{"formula": "rhombohedral La2MgNiO6", "sg": "#148", "xc": "HSE06 hybrid DFT", "elastic modulus E at the HSE06 level [GPa]": 195, "HSE06 shear modulus G [GPa]": 74, "incompressibility [GPa]": 167.7}
{"formula": "BaCr2O4", "sg": "Pmmn", "xc": "HSE06 hybrid DFT", "elastic modulus E at the HSE06 level [GPa]": 140, "HSE06 shear modulus G [GPa]": 53, "incompressibility [GPa]": 131.3}
{"formula": "monoclinic LiNi3AlO5", "sg": "#8", "xc": "HSE06 hybrid DFT", "elastic modulus E at the HSE06 level [GPa]": 286, "HSE06 shear modulus G [GPa]": 115, "Heyd–Scuseria–Ernzerhof (HSE06) bulk modulus B [GPa]": 188, "Z_ac [MRayl]": 43.62}
{"formula": "rhombohedral Gd3InO6", "sg": "#148", "xc": "HSE06 hybrid DFT", "elastic modulus E at the HSE06 level [GPa]": 153, "HSE06 shear modulus G [GPa]": 58, "incompressibility [GPa]": 146.9}
{"formula": "tetragonal Zn3P2S8", "sg": "#118", "xc": "HSE06 hybrid DFT", "elastic modulus E at the HSE06 level [GPa]": 53, "shear modulus G [GPa]": 21, "incompressibility [GPa]": 37, "modulus of rigidity for the most compliant shear plane and direction [GPa]": 11.1, "fraction of the volume contraction along the least compressible direction [%]": 16.3}
{"formula": "mullite-type YMn2O5", "xc": "HSE06 hybrid DFT", "elastic modulus E at the HSE06 level [GPa]": 239, "shear modulus G [GPa]": 93.3, "Heyd–Scuseria–Ernzerhof (HSE06) bulk modulus B [GPa]": 180}
{"formula": "tetragonal Mg4VO5", "sg": "#87", "xc": "HSE06 hybrid DFT", "elastic modulus E at the HSE06 level [GPa]": 306, "HSE06 shear modulus G [GPa]": 127, "Heyd–Scuseria–Ernzerhof (HSE06) bulk modulus B [GPa]": 171, "Z_ac [MRayl]": 36.98}
{"formula": "CaLaAlO4", "sg": "I4mm", "xc": "HSE06 hybrid DFT", "elastic modulus E at the HSE06 level [GPa]": 234, "shear modulus G [GPa]": 92, "incompressibility [GPa]": 169, "Debye temperature [K]": 601}
{"formula": "rhombohedral Na2NiSn3O8", "sg": "#160", "xc": "HSE06 hybrid DFT", "elastic modulus E at the HSE06 level [GPa]": 81, "shear modulus G [GPa]": 30, "incompressibility [GPa]": 76, "compressional wave velocity [km s⁻¹]": 4.846}
{"formula": "LiNbO3-type magnesium metastannate", "xc": "HSE06 hybrid DFT", "elastic modulus E at the HSE06 level [GPa]": 253, "shear modulus G [GPa]": 100, "incompressibility [GPa]": 179, "Debye temperature [K]": 620.5}